Computed values

## bcc Cs(111)/rhombohedral Al₄C₃(0001)
r2SCAN+rVV10 results
remark: this method failed a lab check: work of separation
work of separation: 0.214 J/m2

## R-3m Ba2PCl(10-14) on P4/nmm BaHfN2(001)
r2SCAN+rVV10 results
work of separation: 0.492 J/m2
shortest interfacial contact distance: 2.81 Å
dipole potential step across the interface: 0.767 eV

## Rh2ZrSi (Cmcm)
DFT-r2SCAN results
shear modulus: 75 GPa
E: 201 GPa

## monolayer Bi₂Te₃ stacked on monolayer TiNBr
r2SCAN+rVV10 with HSE06 band edges results
remark: unreliable, as it has next to no gap
CBO (Bi₂Te₃ − TiNBr): 0.223 eV

## MoSi2N4 on MoTe2
r2SCAN+rVV10 with HSE06 band edges results
remark: this method failed a lab check: barrier for holes
VBO (MoTe₂ − MoSi₂N₄): 0.954 eV

## hexagonal MnBi(101̄0)/cubic LaPd₃(110)
r2SCAN+rVV10 results
work of separation: 2.19 J/m2
shortest interfacial contact distance: 2.64 Å
contact potential difference V_CPD: 0.191 eV

## Mo₂C in contact with InP(110)
r2SCAN with HSE06 band edges results
remark: this method failed a lab check: a barrier's change between two contacts on one III–V crystal; this method failed a lab check: a barrier's change between two nitrides or other such compounds on Si or Ge
electron barrier height: 0.331 eV
hole barrier height: 1.00 eV

## Mo0.5W0.5Te2 on HfS2
r2SCAN+rVV10 results
remark: unreliable, as it has next to no gap
interfacial binding energy (E_b): 15.8 meV/Å^2
interlayer distance: 3.60 Å
interlayer dipole step: -0.161 eV

## hexagonal NbN(101̄1)/zircon-type TaBO₄(100)
r2SCAN+rVV10 results
remark: this method failed a lab check: work of separation
work of separation: 2.52 J/m2

## cubic ScAuSn(110)/orthorhombic Sb₂S₃(100)
r2SCAN+rVV10 results
work of separation: 1.21 J/m2
shortest interfacial contact distance: 2.46 Å
dipole potential step across the interface: -0.630 eV

## monolayer α-In2Se3 (octahedral In down) on Ni(100)
r2SCAN+rVV10 results
remark: the sheet didn't stay whole
unrelaxed interfacial cleavage energy: 4.70 J/m2
interlayer distance: 1.57 Å
work function Φ of the contact: 5.09 eV
ΔE_vac on adding the sheet: -0.835 eV

## P63/mmc Mg(10-10) on Pbam Y4C5(100)
r2SCAN+rVV10 results
work of separation: 1.38 J/m2
shortest interfacial contact distance: 2.33 Å
contact potential difference V_CPD: 0.166 eV

## Fm-3m Na2O(110) on I-42d ZnSiAs2(110)
r2SCAN+rVV10 with HSE06 band edges results
VBO (Na₂O − ZnSiAs₂): -2.98 eV
CBO (Na₂O − ZnSiAs₂): -1.08 eV

## BaGe on Ge(111)
DFT-r2SCAN results
γ_int: 0.234 J/m2

## trigonal Sc₂C(0001)/rhombohedral Bi₂Te₃(0001)
r2SCAN+rVV10 results
shortest interfacial contact distance: 2.77 Å
dipole potential step across the interface: 0.0201 eV

## monolayer Mo₀.₂₅W₀.₇₅Te₂ stacked on monolayer GaS
HSE06 with r2SCAN's spin-orbit shift results
calculated bandgap of GaS: 3.30 eV
calculated bandgap of Mo₀.₂₅W₀.₇₅Te₂: 1.22 eV